Q: What does ωB97X-D3(BJ) give for gaseous Co(CO)2(NO)(NH3)⁺ (doublet, cation of: amminedicarbonyl(nitrosyl)cobalt)?
A: The largest C-Co-N angle is 109 degrees and the N-Co-N angle is 132 degrees.

Task: estimate the HSE06 on r²SCAN geometries result for an O atom (bonded to 2 Ga and 1 Zn; 2.62 Å from the defect) at an O vacancy holding one H (charge -1; as H on metal; the missing O was bonded to 2 Ga and 1 Zn; nearest metals Zn at 1.2 Å, Ga at 1.8 Å, Ga at 2.2 Å, Zn at 3.1 Å and Zn at 3.6 Å) in In-Ga-Zn oxide (amorphous, 1:3:2 metal atomic ratio) (remark: such values missed their lab check; a learned potential made the glass; metals trap two of the electrons, and in HSE06 such forms are almost never as stable as charge +1; includes a lasting rearrangement of the glass).
Answer: quadrupole coupling C_Q of ¹⁷O 3.23 MHz

Q: What does HSE06 + one-dimensional multiphonon theory give for an As atom occupying a Si lattice site in β-silicon nitride (total magnetic moment 1 μB for q = 0 and 0 μB for q = -1, metastable configuration at q = -1) (remark: one charge is never the lowest (negative U); one vibration describes it poorly; from an extrapolated curve; other routes probably dominate; depends on where the coupling is taken; such values missed their lab check badly, and real capture can be far faster)?
A: The direct multiphonon capture cross-section at 300 K (hole capture at charge -1) is 3.7e-21 cm², the direct multiphonon capture cross-section at 150 K (hole capture at charge -1) is 1.7e-21 cm², the direct multiphonon capture cross-section at 450 K (hole capture at charge -1) is 1.2e-20 cm², the direct multiphonon capture coefficient at 300 K (hole capture at charge -1) is 4.3e-14 cm³/s and the activation energy of the capture cross-section near 300 K (hole capture at charge -1) is 0.06 eV.

Task: estimate the r²SCAN+rVV10 on rescaled rev-vdW-DF2 geometries result for Ag_Mo in Mo3Si(110) (Si-terminated, site depth 4.1 Å) (remark: the same calculation in rev-vdW-DF2 missed its lab check on pure metals).
Answer: substitution energy (Ag taken from solid Ag, Mo returned to solid Mo) 2.97 eV